We ran PBEsol on hcp elemental silver (under biaxial strain of -3.6% in the (0001) plane) and found that its mean density of states in a window of roughly ±0.2 eV centred on E_F is 0.284 states/eV per atom and its mean carrier speed at the Fermi energy is 13.62 10⁵ m/s.
We ran PBEsol on MnAs (manganese arsenide) (#62) (under biaxial strain of -1.5% in the (001) plane) and found that its atomic volume is 13.4 A^3/atom.
When ordered Ta0.5Nb0.5C (#123) (+2% equibiaxial strain in (110), other strain components zero) is calculated with r²SCAN, the mean density of states in a window of roughly ±0.2 eV centred on E_F is 0.334 states/eV per atom and the mean carrier speed at the Fermi energy is 8.759 10⁵ m/s.
When WTiC2 (#156) is calculated with PBEsol, the atomic volume is 12.0 A^3/atom.
We ran PBE on NbSiC2 (#156) and found that its ΔE_f is 0.03 eV atom⁻¹.
We ran LDA on MnFeCo3Ni3 (P-4m2) (+2.4% biaxial strain in the (001) plane) and found that its mean density of states in a window of roughly ±0.2 eV centred on E_F is 1.235 states/eV per atom, its spin polarisation in the vicinity of the Fermi level is 12.51 % and its largest single-site spin moment (m_max) is 2.464 μB.
When TiGeSi (#15) is calculated with PBEsol, the ΔE_f is -0.57 eV atom⁻¹.
We ran PBE on Cd3Hg3SSe5 (#156) and found that its incompressibility is 44 GPa.